ordered Al0.75Ga0.25Sb0.75As0.25 (R3m), neutral Al-on-As antisite (Al_As), 32-atom supercell, referenced to the pure elements | SevenNet-0 (machine-learned potential) | E_form: 1.86 eV